DFT results

Ni2 Pd1 Sn1 (space group Cmcm) by PBEsol -> electrical resistivity at 300 K 11 μΩ cm
Al2 B6 Mg1 (space group P6/mmm) by r2SCAN -> electrical resistivity at 300 K 3 μΩ cm